Computed values

Calculations on a neutral Ni(Ta) center in TaNiSi (Pnma) (24 atoms per supercell) with PBEsol yield a density of states within about 0.4 eV of the Fermi energy of 0.551 states/eV per atom.

With rev-vdW-DF2, we obtain for SrAuP (Immm) (remark: doubtful) a density of states within about 0.4 eV of the Fermi energy of 0.127 states/eV per atom.

Calculations on a neutral v(Sc) center in ScZrP₂ (R3̄m) (52 atoms per supercell) with PBEsol yield a density of states within about 0.4 eV of the Fermi energy of 0.322 states/eV per atom.

With PBEsol, we obtain for a neutral Pd(Au) center in Pd₄Au (Immm) (35 atoms per supercell) a density of states within about 0.4 eV of the Fermi energy of 1.582 states/eV per atom.

Calculations on Zn3Al4Ga (R-3m) with r2SCAN yield a density of states within about 0.4 eV of the Fermi energy of 0.316 states/eV per atom, a Young's modulus E in the Hill approximation of 66.99 GPa, a C11 of 108.1 GPa, a C12 of 58.88 GPa and a C13 of 82.86 GPa.

Calculations on a neutral Cuᵢ center in SrMgCu₁₀ (Pmmm) (24 atoms per supercell) with r2SCAN yield a density of states within about 0.4 eV of the Fermi energy of 0.323 states/eV per atom.

With r2SCAN, we obtain for RuNiGe₄ (I4/mcm) a density of states within about 0.4 eV of the Fermi energy of 0.391 states/eV per atom.

Calculations on a vanadium-for-Pt substitution in PtMn (P4/mmm) (1 of 16 replaced) with AM05 yield a density of states within about 0.4 eV of the Fermi energy of 0.729 states/eV per atom, a spin polarization near the Fermi level of 5.34 %, a total spin magnetic moment of the cell of 1.179 Bohr magnetons and a largest local magnetic moment (spin contribution) of 3.347 Bohr magnetons.

Calculations on a neutral Ti(Hf) center in Hf₂TiSi₂ (P4/mbm) (30 atoms per supercell) with HSE06 yield a density of states within about 0.4 eV of the Fermi energy of 0.562 states/eV per atom.

With r2SCAN+SOC, we obtain for Zr₅GaSn₂ (I4/mcm) a density of states within about 0.4 eV of the Fermi energy of 0.885 states/eV per atom.

Calculations on TiAl3 (I4/mmm) with BEEF-vdW yield a density of states within about 0.4 eV of the Fermi energy of 0.391 states/eV per atom.

Calculations on Mo₅Cr₃N₈ (Pmm2) with HSE06 yield a density of states within about 0.4 eV of the Fermi energy of 0.358 states/eV per atom.

With r2SCAN, we obtain for a neutral v(Sc) center (site 2 of 2) in ordered ScSe₀.₅S₀.₅ (R3m) (52 atoms per supercell) (remark: doubtful: the average over energy may be far from the value at the Fermi level itself, and can even change the other way) a density of states within about 0.4 eV of the Fermi energy of 0.335 states/eV per atom.

With r2SCAN, we obtain for a neutral v(Pd) center (8-fold site) in ordered Hf₀.₅Ti₁.₅Pd (P4mm) (24 atoms per supercell) a density of states within about 0.4 eV of the Fermi energy of 0.798 states/eV per atom.

Calculations on a neutral Hf(Zr) center in Hf₂ZrAgN (P4/mmm) (30 atoms per supercell) with PBEsol yield a density of states within about 0.4 eV of the Fermi energy of 0.536 states/eV per atom.

With PBEsol, we obtain for Ge substituting for Bi (next to 4 Au and 6 Sb) in In3Au4Sb3Bi2 (Cm) (1 in 6) a density of states within about 0.4 eV of the Fermi energy of 0.373 states/eV per atom.

Calculations on Sc₂NiGa (P4/mmm) with r2SCAN+rVV10 yield a density of states within about 0.4 eV of the Fermi energy of 0.565 states/eV per atom.

Calculations on a neutral Ag(Bi) center in Sr₂Ag₂PBi (P3m1) (24 atoms per supercell) with HSE06 yield a density of states within about 0.4 eV of the Fermi energy of 0.213 states/eV per atom.

With r2SCAN, we obtain for a Fe(Ni) center in Pt₇Ni₂ (P3̄1m) (1 of 6 replaced) a density of states within about 0.4 eV of the Fermi energy of 0.865 states/eV per atom, a spin polarization near the Fermi level of -28.40 %, a total spin magnetic moment of the cell of 15.76 Bohr magnetons and a largest local magnetic moment (spin contribution) of 3.575 Bohr magnetons.

Calculations on a neutral v(Zr) center (site 3 of 3) in Zr₅P₂S₄ (R3̄m) (33 atoms per supercell) with rVV10 yield a density of states within about 0.4 eV of the Fermi energy of 0.476 states/eV per atom.

Calculations on a Ga(Pt) center (site 1 of 3) in PtPdSi (Pm) (1 of 12 replaced) with PBEsol yield a density of states within about 0.4 eV of the Fermi energy of 0.162 states/eV per atom.

With HSE06, we obtain for a Te(Se) center in Y₄AsSe₃ (Pm3̄m) (1 of 12 replaced) a density of states within about 0.4 eV of the Fermi energy of 0.388 states/eV per atom.

With r2SCAN, we obtain for Ti₄Ga₂AlGe₅ (C2) a density of states within about 0.4 eV of the Fermi energy of 0.427 states/eV per atom.

With LDA, we obtain for SrPdIn (Pnma) a density of states within about 0.4 eV of the Fermi energy of 0.519 states/eV per atom.